InGa3PSb3 in Cm by DFT-HSE06 -> energy of formation 0.06 eV per atom
TaRuGe in P-6m2 by DFT-r2SCAN -> energy of formation -0.36 eV per atom